Computed values

Zr5Ge3 [Fmmm], antimony atom occupying a germanium lattice site (Sb_Ge) (9-fold site), 1 in every 12 substituted by r2SCAN -> electronic DOS in a window of about ±0.4 eV centered on the Fermi energy 0.842 states/eV per atom
D024 TiPd3, gadolinium atom occupying a titanium lattice site (Gd_Ti) (site 2 of 2), 1 in every 12 substituted by r2SCAN -> substitutional energy -0.71 eV
wurtzite silicon carbide, iridium atom occupying a silicon lattice site (Ir_Si), 4.17% Ir doping by DD-r2SCANH -> total spin magnetic moment of the cell 1 Bohr magnetons, maximum local spin moment 0.308 Bohr magnetons
KNaPtTe2 [Cmc21], Br substituting for Te (7-fold site), 1 in 12 by r2SCAN -> substitutional energy 0.19 eV
CuGeSiP3(0 1 0) surface [Cm], film thickness 3.7 Å by LDA (remark: doubtful: it includes the strain energy of another functional's geometry) -> surface formation energy 0.87 J/m^2
MnFeHfSi2(1 0 0) surface [I-4m2], film thickness 7.4 Å by PBEsol -> work function 4.59 eV
FeSi-type ruthenium monosilicide [P213], technetium atom occupying a ruthenium lattice site (Tc_Ru), 1 in every 16 substituted by HSE06 (remark: doubtful: it includes the strain energy of another functional's geometry) -> substitutional energy 0.64 eV
Sc3RhCu2 [P-3m1] by vdW-DF3-opt2 -> electronic DOS in a window of about ±0.4 eV centered on the Fermi energy 0.719 states/eV per atom
La2Au4Al3Si [P-4m2], platinum atom occupying a gold lattice site (Pt_Au) (site 1 of 3), 1 in every 16 substituted by PBEsol -> electronic DOS in a window of about ±0.4 eV centered on the Fermi energy 0.511 states/eV per atom
δ′-NbN [P63/mmc], As substituting for N, 1 in 18 by rev-vdW-DF2 -> electronic DOS in a window of about ±0.4 eV centered on the Fermi energy 0.243 states/eV per atom
MgIrNiGa [F-43m] by MACE-MPA-0 (machine-learned potential) -> E_f -0.40 eV atom⁻¹
barium titanate [C2221], lutetium atom occupying a barium lattice site (Lu_Ba) (site 1 of 2), 1 in every 6 substituted by r2SCAN -> lattice constant a 5.733 Å, unit-cell parameter b 9.886 Å, lattice parameter c 13.90 Å, per-atom volume change ΔV/V_0 -1.399 %
Ti2VMo5N4 [Pmm2], neutral antisite titanium on the molybdenum sublattice (Ti_Mo) (site 1 of 5), supercell size: 24 atoms by r2SCAN -> electronic DOS in a window of about ±0.4 eV centered on the Fermi energy 0.517 states/eV per atom
TaAu5 [Amm2], molybdenum atom occupying a tantalum lattice site (Mo_Ta), 1 in every 6 substituted by MVS -> electronic DOS in a window of about ±0.4 eV centered on the Fermi energy 0.496 states/eV per atom
Ga12Al6O2N13As3 [P3], long dopant–dopant distance by HSEsol -> electronic DOS in a window of about ±0.4 eV centered on the Fermi energy 0.073 states/eV per atom
TiAgCu4 [F-43m] by r2SCAN+SOC -> electronic DOS in a window of about ±0.4 eV centered on the Fermi energy 0.576 states/eV per atom
Co2Ni(0 0 1) surface [I41/amd], film thickness 5.2 Å by BEEF-vdW -> electronic DOS in a window of about ±0.2 eV centered on the Fermi energy 1.390 states/eV per atom, spin polarisation in the vicinity of the Fermi level -76.65 %, maximum local spin moment 1.905 Bohr magnetons
L12 AgCu3(1 1 1) surface, film thickness 4.3 Å by PBEsol -> electronic DOS in a window of about ±0.2 eV centered on the Fermi energy 0.294 states/eV per atom
LaPdAuAg [R3m] by r2SCAN-L -> electronic DOS in a window of about ±0.4 eV centered on the Fermi energy 0.411 states/eV per atom
Sc4InC2S(11-20) surface [P-6m2], film thickness 6.7 Å by r2SCAN -> mean nearest-neighbor separation 2.305 Å, film thickness t from the outermost nuclear positions 5.728 Å, shortest interatomic distance 2.115 Å
Ta3Nb2VC6(0 1 0) surface [C2/m], film thickness 4.7 Å by r2SCAN+SOC (remark: doubtful: it includes the strain energy of another functional's geometry) -> surface formation energy 3.54 J/m^2
MgMn2Pd5 [C2/m], Ag substituting for Pd (next to 2 Mg, 4 Mn and 6 Pd), 1 in 20 by r2SCAN+rVV10 (remark: doubtful: it includes the strain energy of another functional's geometry) -> substitutional energy 0.75 eV
ZrTiI4 [Cm] by TM (remark: doubtful: the gap is so narrow that the bands may be crossed or inverted) -> calculated E_g^dir 0.248 eV
NbSi2C3 [Cm], nitrogen atom occupying a carbon lattice site (N_C) (next to 2 Nb and 2 Si), 1 in every 15 substituted by PBEsol -> substitutional energy -2.05 eV
BaLaNiBiO6 [Cm], neutral barium-site vacancy (V_Ba), 40-atom host supercell, chemical potentials taken from the elemental phases by PBEsol -> defect formation enthalpy ΔH_f 7.10 eV
Mo7Ni [Im-3m], neutral nickel-site vacancy (V_Ni), in the molybdenum-rich limit, using a cell of 32 atoms by PET-MAD-S 1.6 (machine-learned potential) -> defect formation enthalpy ΔH_f 2.76 eV
Mg8PdAu2 [Immm] by SOGGA -> electronic DOS in a window of about ±0.4 eV centered on the Fermi energy 0.338 states/eV per atom
RhAg3Zn4 [P4/mmm], neutral Zn-on-Rh antisite, 32-atom cell, from the pure elements by r2SCAN (remark: doubtful) -> defect formation enthalpy ΔH_f 1.04 eV
TiRuPtAl [P4mm], (110) surface, 6.6 Å film by r2SCAN+D3(BJ) -> work function 4.76 eV
Nb5Pd4Au [P4/mmm] by PBEsol -> compression modulus 211 GPa
Mo3Cr2N5 [P-6m2], neutral carbon in an interstitial position (C_i), supercell size: 40 atoms by HSE06 -> electronic DOS in a window of about ±0.4 eV centered on the Fermi energy 0.500 states/eV per atom
palladium trifluoride [P321], gold atom occupying a palladium lattice site (Au_Pd) (site 1 of 2), 1 in every 9 substituted by LDA -> electronic DOS in a window of about ±0.4 eV centered on the Fermi energy 0.460 states/eV per atom